## HfSnO4 in P-4m2, No. 115
DFT (PBE) results
heat of formation: -2.45 eV atom⁻¹

## Na4SiCS6 in C2, No. 5
PET-OMat-S+D3(BJ) (machine-learned potential) results
heat of formation: -0.81 eV atom⁻¹

## BaSr2Ti3O9 in P-3m1
r2SCAN meta-GGA results
heat of formation: -3.46 eV atom⁻¹

## ZrTiSi2O8 in P321, P321 order with 100% unlike pairs
r2SCAN meta-GGA results
heat of formation: -3.15 eV atom⁻¹

## Sr3MgHF7 in Amm2, No. 38
DFT (PBE) results
remark: doubtful: it includes the strain energy of another functional's geometry
heat of formation: -3.31 eV atom⁻¹

## TiSiO4 in P2, No. 3
DFT (PBEsol) results
heat of formation: -2.95 eV atom⁻¹

## CoAuC4 in R-3m, No. 166
DFT (PBEsol) results
heat of formation: 2.09 eV atom⁻¹

## TiRuAgAl in F-43m
r²SCAN+rVV10 results
remark: doubtful: it includes the strain energy of another functional's geometry
heat of formation: -0.36 eV atom⁻¹